| Formula | Space group | System | measured | Method | Remark | Result |
|---|---|---|---|---|---|---|
| BaZrO3 | I4/mcm, tetragonal | shear strain of +2.25% between the [100] and [001] directions | - | PBEsol | - | absorption edge at α = 10 μm⁻¹ 4.066 eV; reflectance at 589 nm 16.06 %; 589 nm refractive index 2.338; extinction coefficient k at 589 nm 0.000; 193 nm refractive index 2.243; extinction coefficient k at 193 nm 1.735 |
| SO3 | P21/c, monoclinic | shear strain of +4.5% between the [001] and [010] directions | - | rev-vdW-DF2 | - | absorption edge at α = 10 μm⁻¹ 6.036 eV; reflectance at 589 nm 7.932 %; 589 nm refractive index 1.784; extinction coefficient k at 589 nm 0.000; 193 nm refractive index 2.454; extinction coefficient k at 193 nm 0.268 |
| Cu2ZnSiTe4 | P1, triclinic | - | - | HSE06 | - | absorption edge at α = 10 μm⁻¹ 1.852 eV; reflectance at 589 nm 33.47 %; 589 nm refractive index 3.570; extinction coefficient k at 589 nm 0.761; 193 nm refractive index 1.966; extinction coefficient k at 193 nm 2.251 |
| BaAgAlF6 | P312, trigonal | 3 GPa | - | HSEsol | - | absorption edge at α = 10 μm⁻¹ 8.294 eV; reflectance at 589 nm 3.420 %; 589 nm refractive index 1.454; extinction coefficient k at 589 nm 0.000; 193 nm refractive index 1.560; extinction coefficient k at 193 nm 0.017 |
| In2AlGaS4 | P1, triclinic | same cell size and shape as In2AlGaSe4 | - | HSE06 | - | absorption edge at α = 10 μm⁻¹ 2.019 eV; reflectance at 589 nm 30.19 %; 589 nm refractive index 3.349; extinction coefficient k at 589 nm 0.525; 193 nm refractive index 1.758; extinction coefficient k at 193 nm 1.815 |
| SrCaSb4O8 | Cm, monoclinic | - | - | r2SCAN+D3(BJ) | - | absorption edge at α = 10 μm⁻¹ 3.592 eV; reflectance at 589 nm 13.92 %; 589 nm refractive index 2.190; extinction coefficient k at 589 nm 0.000; 193 nm refractive index 1.902; extinction coefficient k at 193 nm 1.110 |
| CdTiO3 | Pnma | +1.6% uniaxial strain along [001] | - | evGW0@r2SCAN | - | absorption edge at α = 10 μm⁻¹ 4.192 eV; reflectance at 589 nm 17.09 %; 589 nm refractive index 2.409; extinction coefficient k at 589 nm 0.000; 193 nm refractive index 1.670; extinction coefficient k at 193 nm 1.327 |
| TeO2 | P42/mbc, tetragonal | - | TeO2 (P41212): refractive index 2.26 (at 633 nm) | r2SCAN+D3(BJ) | - | absorption edge at α = 10 μm⁻¹ 4.039 eV; reflectance at 589 nm 14.71 %; 589 nm refractive index 2.244; extinction coefficient k at 589 nm 0.000; 193 nm refractive index 2.038; extinction coefficient k at 193 nm 1.566 |
| K2NiF4-type Ba2SnO4 | - | -1% uniaxial deformation along [110] | - | PBEsol | - | absorption edge at α = 10 μm⁻¹ 4.051 eV; reflectance at 589 nm 14.27 %; 589 nm refractive index 2.214; extinction coefficient k at 589 nm 0.000; 193 nm refractive index 2.349; extinction coefficient k at 193 nm 1.054 |
| double perovskite Sr2AlTaO6 | Fm-3m, cubic | +1.5% isotropic strain within the (110) plane | - | HSE06 | - | absorption edge at α = 10 μm⁻¹ 5.458 eV; reflectance at 589 nm 11.61 %; 589 nm refractive index 2.034; extinction coefficient k at 589 nm 0.000; 193 nm refractive index 2.116; extinction coefficient k at 193 nm 1.571 |
| Fr2KScCl6 | Fm-3m, cubic | - | - | r²SCAN | - | absorption edge at α = 10 μm⁻¹ 4.846 eV; reflectance at 589 nm 7.553 %; 589 nm refractive index 1.758; extinction coefficient k at 589 nm 0.000; 193 nm refractive index 2.132; extinction coefficient k at 193 nm 0.649 |
| PbBi2S4 | Cmcm | - | - | TPSS | - | absorption edge at α = 10 μm⁻¹ 1.729 eV; reflectance at 589 nm 47.98 %; 589 nm refractive index 5.185; 193 nm refractive index 0.999; extinction coefficient k at 193 nm 1.697 |
| orthorhombic perovskite ZnGeO3 | - | - | - | r2SCAN+D3(BJ) | - | absorption edge at α = 10 μm⁻¹ 4.333 eV; reflectance at 589 nm 12.48 %; 589 nm refractive index 2.092; extinction coefficient k at 589 nm 0.000; 193 nm refractive index 2.389; extinction coefficient k at 193 nm 0.512 |
| KCO2H | Cmcm, orthorhombic | -2% isotropic strain within the (100) plane | - | r2SCANh | doubtful: the result may owe much to the strain of another method's geometry | absorption edge at α = 10 μm⁻¹ 7.044 eV |
| LaAlTiO5 | C2/c, monoclinic | - | - | HSE06 | - | absorption edge at α = 10 μm⁻¹ 5.991 eV; reflectance at 589 nm 10.78 %; 589 nm refractive index 1.978; extinction coefficient k at 589 nm 0.000; 193 nm refractive index 2.661; extinction coefficient k at 193 nm 0.286 |
| Sr2FeAsO6 | I4/m | spins ferromagnetic | - | HLE17 | - | absorption edge at α = 10 μm⁻¹ 1.645 eV; reflectance at 589 nm 27.70 %; 589 nm refractive index 2.613; extinction coefficient k at 589 nm 1.184; 193 nm refractive index 1.772; extinction coefficient k at 193 nm 0.332 |
| Si | P43212, tetragonal | - | Si (diamond, Fd-3m): refractive index 3.4 (300 K) | HSE06 | - | absorption edge at α = 10 μm⁻¹ 2.400 eV; reflectance at 589 nm 45.77 %; 589 nm refractive index 5.182; extinction coefficient k at 589 nm 0.059; 193 nm refractive index 1.108; extinction coefficient k at 193 nm 3.042 |
| La2PbI2 | R-3m, rhombohedral | +0.5% isotropic strain within the (001) plane | - | r2SCAN+D3(BJ) | - | absorption edge at α = 10 μm⁻¹ 0.798 eV; reflectance at 589 nm 24.59 %; 589 nm refractive index 2.593; extinction coefficient k at 589 nm 0.919; 193 nm refractive index 1.572; extinction coefficient k at 193 nm 1.767 |
| Mg2Ta2O7 | C2/m, monoclinic | -1.5% axial strain along [100] at fixed cross-section | - | PBEsol | - | absorption edge at α = 10 μm⁻¹ 4.517 eV; reflectance at 589 nm 11.93 %; 589 nm refractive index 2.055; extinction coefficient k at 589 nm 0.000; 193 nm refractive index 2.442; extinction coefficient k at 193 nm 0.694 |
| Hf2SnS4Se2 | P3m1, trigonal | +1.5% isotropic strain within the (0001) plane | - | HSE06+D3(BJ) | - | absorption edge at α = 10 μm⁻¹ 2.595 eV; reflectance at 589 nm 27.29 %; 589 nm refractive index 3.188; extinction coefficient k at 589 nm 0.007; 193 nm refractive index 2.473; extinction coefficient k at 193 nm 1.712 |
| SeOCl2 | P21/m, monoclinic | - | - | rev-vdW-DF2 | - | absorption edge at α = 10 μm⁻¹ 3.048 eV; reflectance at 589 nm 18.07 %; 589 nm refractive index 2.478; extinction coefficient k at 589 nm 0.000; 193 nm refractive index 1.711; extinction coefficient k at 193 nm 0.313 |
| Tl2SnSeTe | P21/m, monoclinic | - | - | MS2 | doubtful | absorption edge at α = 10 μm⁻¹ 1.016 eV |
| Ba2BiTaO6 | C2/m | -0.75% uniaxial strain along [001] | - | PBEsol | - | absorption edge at α = 10 μm⁻¹ 3.161 eV; reflectance at 589 nm 19.85 %; 589 nm refractive index 2.607; extinction coefficient k at 589 nm 0.000; 193 nm refractive index 1.790; extinction coefficient k at 193 nm 1.327 |
| Cs3ScF6 | Fm-3m, cubic | same cell size and shape as Rb3ScF6 | - | r²SCAN | - | absorption edge at α = 10 μm⁻¹ 8.466 eV; reflectance at 589 nm 5.020 %; 589 nm refractive index 1.577; extinction coefficient k at 589 nm 0.000; 193 nm refractive index 1.739; extinction coefficient k at 193 nm 0.000 |
| Rb4Te3Se | Pm, monoclinic | same cell size and shape as Cs4Te3Se | - | TASK | - | absorption edge at α = 10 μm⁻¹ 2.327 eV; reflectance at 589 nm 14.15 %; 589 nm refractive index 2.205; extinction coefficient k at 589 nm 0.034; 193 nm refractive index 1.919; extinction coefficient k at 193 nm 0.623 |
| CsSrBi | P4/nmm, tetragonal | 2 GPa | - | HSEsol | - | absorption edge at α = 10 μm⁻¹ 2.175 eV; reflectance at 589 nm 30.25 %; 589 nm refractive index 3.399; extinction coefficient k at 589 nm 0.373; 193 nm refractive index 1.056; extinction coefficient k at 193 nm 1.208 |
| SrGe3Te4 | Pm, monoclinic | - | - | WC | - | absorption edge at α = 10 μm⁻¹ 0.981 eV; reflectance at 589 nm 52.42 %; 589 nm refractive index 4.384; extinction coefficient k at 589 nm 2.805; 193 nm refractive index 1.108; extinction coefficient k at 193 nm 1.938 |
| antifluorite Mg2Ge | Fm-3m, cubic | +1% uniaxial deformation along [001] | unstrained Mg2Ge (Fm-3m): refractive index 3.9 (at 550 nm, approximate value) | MN12-SX | - | absorption edge at α = 10 μm⁻¹ 1.719 eV; reflectance at 589 nm 52.15 %; 589 nm refractive index 5.813; extinction coefficient k at 589 nm 1.474; 193 nm refractive index 0.463; extinction coefficient k at 193 nm 1.971 |
| LaInS3 | Cmc21, orthorhombic | - | - | HSE06+D3(BJ) | - | absorption edge at α = 10 μm⁻¹ 3.768 eV; reflectance at 589 nm 17.64 %; 589 nm refractive index 2.448; extinction coefficient k at 589 nm 0.000; 193 nm refractive index 2.119; extinction coefficient k at 193 nm 1.647 |
| AuAlSnSe4 | I-4, tetragonal | - | - | mBJ | - | absorption edge at α = 10 μm⁻¹ 1.856 eV; reflectance at 589 nm 26.98 %; 589 nm refractive index 2.813; extinction coefficient k at 589 nm 0.933; 193 nm refractive index 2.280; extinction coefficient k at 193 nm 1.571 |
| Cs3H2F | P-3m1 | - | - | HSE06 | - | absorption edge at α = 10 μm⁻¹ 4.145 eV; reflectance at 589 nm 5.893 %; 589 nm refractive index 1.641; extinction coefficient k at 589 nm 0.000; 193 nm refractive index 1.745; extinction coefficient k at 193 nm 0.617 |
| CO2 | Cmce, orthorhombic | - | CO2 (solid, Pa-3): refractive index 1.41 (at 589 nm) | MS-B86bl | - | absorption edge at α = 10 μm⁻¹ 8.329 eV; reflectance at 589 nm 4.660 %; 589 nm refractive index 1.551; extinction coefficient k at 589 nm 0.000; 193 nm refractive index 1.784; extinction coefficient k at 193 nm 0.000 |